Computed values

compound, case, functional, remark, log10 of the pseudo-first-order rate constant in s⁻¹ at 100 Pa of co-reactant and 300 °C, log10 of the pseudo-first-order rate constant in s⁻¹ at 100 Pa of co-reactant and 400 °C
gas-phase reaction La(Me-amd)3 + H2O → La(OH)(Me-amd)2 + HMe-amd, "Me-amd: N,N'-dimethylacetamidinato", transition-state theory on ωB97M-V//PBE0-D3(BJ), not checked against measurements; the saddle lies below the separated products; the reactants first form a complex; the barrier from the reactants' complex may be much higher, 6.0, 5.2